LiFe6Ge5 (R-3m, #166) by r²SCAN => mean atoms-in-molecules (AIM) basin volume for Li 3.5 Å³, mean atoms-in-molecules (AIM) basin volume for Fe 11.7 Å³, mean atoms-in-molecules (AIM) basin volume for Ge 17.5 Å³